First-principles data

A surface Ni atom (bonded to 4 Si, and to Cl of the adsorbate; 0.2 Å above the adsorbate-free surface's top heavy atom) beside reacted WCl6 (split into Cl4W (on Ni and Si) and 2 × Cl (on Si)) on bare Pnma-NiSi(010) (shortest cell edge along b) (adsorbed at a surface density of 0.89 × 10¹⁴ per cm²) was studied in r2SCAN on r2SCAN+rVV10 geometries (remark: the thin slab distorts; the surface is metastable, as it has a lower form; other products may be lower), where its ground-state Bader charge of Ni equals -0.27 e and its Bader charge on Ni in the core-hole state, including the charge of the hole equals 0.08 e.
Within r2SCAN (VASP), Ni in an interstitial site at the intrinsic (111) stacking fault in Ge (No. 227) (charge state 0) is found to have a Bader charge of Ni at the lowest-energy site in the fault of -0.1 e, a closest nickel–germanium contact at the energetically preferred site inside the fault of 2.402 angstrom, a nickel Bader net charge away from the fault (bulk-like site) of -0.1 e, a minimum Ni–Ge distance far from the fault plane of 2.405 angstrom and a relaxation volume far from the fault of 7.3 Å^3.
Within r2SCAN on r2SCAN+rVV10 geometries, a surface Ni atom (bonded to 6 Al and 4 Ni, and to Si of the adsorbate; 0.2 Å below the adsorbate-free surface's top heavy atom) beside reacted SiI4 (split into Si (on Al and Ni) and 4 × I (on Al and Ni)) on clean NiAl(110) slab (adsorbed at a surface density of 1.08 × 10¹⁴ per cm²) (remark: other products may be lower) is found to have a ground-state Bader charge of Ni of -1.98 e and a Bader charge on Ni in the core-hole state, including the charge of the hole of -1.10 e.
Within r²SCAN, nickel diffusing by the vacancy mechanism in TaTiN₂ (No. 141) (ordered-alloy cell, substitutional defect at N as a complex with a N monovacancy) is found to have a nickel Bader net charge in the minimum-energy state of -1.43 e, a Ni magnetic moment in the lowest-energy configuration of 0.0 μ_B, a relaxation volume in the lowest-energy state of 6.5 Å^3, a d_min(Ni-Ti) in the lowest-energy configuration of 2.21 angstrom and a d_min(Ni-Ta) in the lowest-energy configuration of 2.30 angstrom.